Computed values

Q: What does r²SCAN with spin-orbit coupling give for orthorhombic TiSe5 (Cmcm, orthorhombic) (temperature: 300, doping: 20)?
A: The inertial (conductivity) effective mass at room temperature with 10²⁰ electrons/cm³ is 0.14 m_0, the peak thermoelectric power factor (PF) for electrons at room temperature with a constant relaxation time of 10 fs is 30.1 μW/(cm K²), the peak thermoelectric power factor (PF) for electrons along the most favorable axis at room temperature with a constant relaxation time of 10 fs is 71.2 μW/(cm K²), the conductivity effective mass at a hole concentration of 10²⁰ cm⁻³ and 300 K is 0.14 m_0, the peak thermoelectric power factor (PF) for holes at room temperature with a constant relaxation time of 10 fs is 11.4 μW/(cm K²) and the p-type PF_max (best axis, 300 K, τ = 10 fs) is 17.8 μW/(cm K²).

Task: estimate the r²SCAN with spin-orbit coupling result for tetragonal Cd2SiTe4 (I-42m, tetragonal) (temperature: 300, doping: 20).
Answer: inertial (conductivity) effective mass at room temperature with 10²⁰ electrons/cm³ 0.95 m_0, peak thermoelectric power factor (PF) for electrons at room temperature with a constant relaxation time of 10 fs 11.9 μW/(cm K²), peak thermoelectric power factor (PF) for electrons along the most favorable axis at room temperature with a constant relaxation time of 10 fs 16.8 μW/(cm K²), conductivity effective mass at a hole concentration of 10²⁰ cm⁻³ and 300 K 1.04 m_0, peak thermoelectric power factor (PF) for holes at room temperature with a constant relaxation time of 10 fs 18.7 μW/(cm K²) and p-type PF_max (best axis, 300 K, τ = 10 fs) 20.8 μW/(cm K²)